First-principles data

1. BiSbTe3 in P2/m, In replacing Sb (InSb), atomically ordered alloy: r2SCAN+rVV10 with HSE06 band edges (remark: a further charge may be stable; this method missed its lab check) sole stable charge state 0.00 e
2. zinc-blende InSb, Ar interstitial defect (Ar(i)): r2SCAN+rVV10 with HSE06 band edges (remark: a lower state may be missing; this method missed its lab check) sole stable charge state 0.00 e
3. ordered Mg0.125Zn0.875Se in F-43m, O replacing Se (OSe), ordered-alloy host, Wyckoff position 16e, coordinated by 3 Zn and 1 Mg (mean bond length 2.47 Å): DD-RSH-CAM sole stable charge state 0.00 e
4. Cu2O in Pn-3m, interstitial Pt: r2SCAN with HSE06 band edges (remark: a lower state may be missing; a further charge may be stable) sole stable charge state 0.00 e
5. Mg3CdTe4 in P-43m, Ca on Mg's site, an ordered alloy: hybrid DFT (HSE06) sole stable charge state 0.00 e
6. zinc-blende ZnS in F-43m, O replacing S (OS): hybrid DFT (HSE06) sole stable charge state 0.00 e
7. cubic Dy2O3, Sc replacing Dy (ScDy), Wyckoff 8a site, 6-fold coordinated by O, mean neighbour distance 2.28 Å: hybrid DFT (HSE06) (remark: a further charge may be stable) sole stable charge state 0.00 e
8. ordered GeSe0.75S0.25 in P-1, Cd replacing Ge (CdGe), ordered alloy, Wyckoff position 2i with 1 S and 2 Se neighbors at an average distance of 2.53 Å: r2SCAN+rVV10 with HSE06 band edges (remark: a further charge may be stable) sole stable charge state 0.00 e
9. rock-salt PbS, Pt interstitial defect (Pt(i)): DD-RSH-CAM (remark: a lower state may be missing; a further charge may be stable; this method missed its lab check) sole stable charge state 0.00 e
10. zinc-blende AlSb, Pd interstitial defect (Pd(i)): hybrid DFT (HSE06) (remark: a lower state may be missing; this method missed its lab check) sole stable charge state 0.00 e
11. ZnTe in F-43m, interstitial K: hybrid DFT (HSE06) (remark: the carriers may be the host's own; a lower state may be missing; a further charge may be stable; this method missed its lab check) sole stable charge state 1 e
12. ordered Ga0.25Al0.75P in P-43m, Sb replacing P (SbP), atomically ordered alloy: DD-RSH-CAM sole stable charge state 0.00 e